Q: What does r2SCAN on HSE06 geometries give for the point defect Fe_Si in sinoite (Si2N2O) (charge -1, spin 5/2, about C1 symmetry, nucleus: Si with 1 O at 1.63 Å and 3 N at 1.67 to 1.74 Å, 2.98 Å from the atom with the most spin, mean of 2 alike) (remark: the isotropic part lacks core polarization)?
A: The Si-29 contact hyperfine constant is -3.44 MHz and the ²⁹Si anisotropic hyperfine parameter b (with A∥ = a + 2b) is -0.57 MHz.

Q: What does PBEsol on HSE06 geometries give for interstitial N in β-Si3N4 (P63/m) (charge +2, spin 1/2, about Cs symmetry, nucleus: Si with 4 N at 1.68 to 1.94 Å, 2.48 Å from the atom with the most spin) (remark: the isotropic part lacks core polarization)?
A: The Si-29 contact hyperfine constant is -44.8 MHz and the ²⁹Si anisotropic hyperfine parameter b (with A∥ = a + 2b) is -7.83 MHz.